Computed values

With r²SCAN, we obtain for Mn2VS4 in P-1 (at 300 K) a phonon frequency below which 50% of the heat is carried for a grain size of 100 nm of 78 cm⁻¹ and a phonon frequency below which 90% of the heat is carried for a grain size of 100 nm of 169 cm⁻¹.
With r²SCAN, we obtain for Ruddlesden-Popper Ca$_{4}$Ti$_{3}$O$_{10}$ (at 300 K) a phonon frequency below which 50% of the heat is carried for a grain size of 100 nm of 103 cm⁻¹ and a phonon frequency below which 90% of the heat is carried for a grain size of 100 nm of 372 cm⁻¹.
With r²SCAN, we obtain for AuGeS in Pmn21 (at 600 K) a phonon frequency below which 50% of the heat is carried for a grain size of 100 nm of 48 cm⁻¹ and a phonon frequency below which 90% of the heat is carried for a grain size of 100 nm of 143 cm⁻¹.
Calculations on the calcium magnesium nickel fluoride CaMgNiF6 in P-31c (600 K) with r²SCAN+U yield a phonon frequency below which 50% of the heat is carried for a grain size of 100 nm of 86 cm⁻¹ and a phonon frequency below which 90% of the heat is carried for a grain size of 100 nm of 241 cm⁻¹.